Computed values

DFT (PBEsol) run on Lu2NBi (P4/nmm) finished: lowest Γ-point phonon frequency excluding acoustic modes (imaginary reported as negative) = 46.76 cm⁻¹
PET-OMAD-S (machine-learned potential) run on Pb5S2Se2Te (C2/m) finished: lowest Γ-point phonon frequency excluding acoustic modes (imaginary reported as negative) = 30.82 cm⁻¹